DFT results

wurtzite AlN in P63mc, Y on Al's site next to a vacancy of Al, charge -2, spin 1/2, about Cs symmetry, nucleus: N with 3 Al at 1.80 to 1.82 Å, 3.44 Å from the atom with the most spin, mean of 2 alike by HSE06 → isotropic ¹⁴N hyperfine coupling a 1.52 MHz, axial ¹⁴N hyperfine coupling b (A∥ = a + 2b) 0.92 MHz, quadrupole coupling eQVzz/h of ¹⁴N -0.64 MHz, field-gradient asymmetry η 0.52, net spin on the atom (in its Voronoi cell) 0.016 electrons, net s spin on the atom (in its PAW sphere) 0.001 electrons